Calculated properties

* alpha-AlF₃ (011̄2), 5-fold coordinated site, reaction Al* + 3 F* + NMe3(g) → Al vacancy + AlF3(NMe3)(g) at a top Al atom (originally bonded to 5 F), 1.92 nm² slab cell: ωB97M-V//r2SCAN+rVV10 (remark: not checked against measurements) total reaction energy per atom removed 3.40 eV